We ran DFT (PBEsol) on the Mo2W3 (110) surface (space group #139) (6.7 Å film) and found that its surface energy γ is 3.5 J m⁻².